## ordered Hf₀.₇₅Zr₀.₂₅O₂ (No. 121), (112) surface plane
the study of adsorption in HSE06 (starting from r2SCAN's structures) results
remark: on one of two sides that nearly tie
adsorption energy E_ads of F at the HSE06 level: 0.77 eV

## ordered CaCd₀.₇₅Zn₀.₂₅Hf₂O₆ (No. 2), (001) surface plane
the study of adsorption in HSE06 (starting from r2SCAN's structures) results
adsorption energy E_ads of F at the HSE06 level: 2.47 eV